Within r2SCAN meta-GGA, tetragonal WFe6Ir intermetallic (space group P4/mmm) is found to have a magnetization M of 1.9 Bohr magnetons per atom.
Within DFT (PBEsol), tetragonal Ti4NbCo5 intermetallic (space group P4/mmm) (remark: doubtful) is found to have a magnetization M of 0.0 Bohr magnetons per atom.
Within MS-B86bl, tetragonal Pt4NiCd intermetallic (space group P4/mmm) (remark: doubtful) is found to have a magnetization M of 0.3 Bohr magnetons per atom.
cubic manganese(III) fluoride (space group Pm-3m) (spins ferromagnetic) was studied in vdW-DF-cx, where its magnetization M equals 1.0 Bohr magnetons per atom.
Within optPBE-vdW, monoclinic Pd3Ni7 intermetallic (space group C2/m) is found to have a magnetization M of 0.5 Bohr magnetons per atom.
tetragonal CrFe5Al2 intermetallic (space group I4/mmm) (+1.2% uniaxial strain along [001]) was studied in MS1, where its magnetization M equals 0.5 Bohr magnetons per atom.
Heusler ZrCo2Sn (space group Fm-3m) was studied in DFT (PBEsol), where its magnetization M equals 0.5 Bohr magnetons per atom. Experiment gives it a saturation moment per atom of 0.378 μB (L2_1).
Ti2Co3Ni2Al3 (space group P4mm) was studied in WC, where its magnetization M equals 0.0 Bohr magnetons per atom.
BaV2SnO6 (space group P4/mmm) was studied in r2SCAN-L, where its magnetization M equals 0.2 Bohr magnetons per atom.
Within r2SCAN meta-GGA, hexagonal Cr4N3Si (space group P6_3/mmc) (on the lattice of Cr4AlN3) is found to have a magnetization M of 1.3 Bohr magnetons per atom.
tolbachite (copper(II) chloride) was studied in rev-vdW-DF2, where its magnetization M equals 0.3 Bohr magnetons per atom.
FePt3Ni12 (space group P4/mmm) was studied in v2-sregTM, where its magnetization M equals 0.8 Bohr magnetons per atom.